## amorphous C51Si49 at 2.469 g/cm³
r2SCAN+rVV10 results
remark: a learned potential made the glass; the glass is under strong stress; this method failed its lab check; its conductivities tend to be low
vibrational thermal conductivity at 100 K in the Allen–Feldman model: 0.505 W/mK
vibrational thermal conductivity at 150 K in the Allen–Feldman model: 0.788 W/mK
vibrational thermal conductivity at 200 K in the Allen–Feldman model: 0.984 W/mK
vibrational thermal conductivity at 250 K in the Allen–Feldman model: 1.12 W/mK
vibrational thermal conductivity at 400 K in the Allen–Feldman model: 1.31 W/mK
vibrational thermal conductivity at 500 K in the Allen–Feldman model: 1.37 W/mK

## glassy Al₁₇Si₁₁.₃Y₉.₄O₆₂.₃
r2SCAN+rVV10 results
remark: a learned potential made the glass; this method failed its lab check; its conductivities tend to be low
vibrational thermal conductivity at 600 K in the Allen–Feldman model: 1.12 W/mK

## glassy germanium-arsenic-selenium-sulfur (23 at.% Ge, 29 at.% As, 24 at.% Se and 24 at.% S)
r2SCAN+rVV10 results
remark: a learned potential made the glass; this method failed its lab check; its conductivities tend to be low
vibrational thermal conductivity at 100 K in the Allen–Feldman model: 0.147 W/mK
vibrational thermal conductivity at 150 K in the Allen–Feldman model: 0.158 W/mK
vibrational thermal conductivity at 200 K in the Allen–Feldman model: 0.164 W/mK
vibrational thermal conductivity at 250 K in the Allen–Feldman model: 0.166 W/mK
vibrational thermal conductivity at 400 K in the Allen–Feldman model: 0.170 W/mK
vibrational thermal conductivity at 500 K in the Allen–Feldman model: 0.170 W/mK

## glassy Al₃₀.₁Mg₁₂.₃O₅₇.₅
r2SCAN+rVV10 results
remark: a learned potential made the glass; this method failed its lab check; its conductivities tend to be low
vibrational thermal conductivity at 100 K in the Allen–Feldman model: 0.596 W/mK
vibrational thermal conductivity at 150 K in the Allen–Feldman model: 0.944 W/mK
vibrational thermal conductivity at 200 K in the Allen–Feldman model: 1.21 W/mK
vibrational thermal conductivity at 250 K in the Allen–Feldman model: 1.39 W/mK
vibrational thermal conductivity at 400 K in the Allen–Feldman model: 1.70 W/mK
vibrational thermal conductivity at 500 K in the Allen–Feldman model: 1.80 W/mK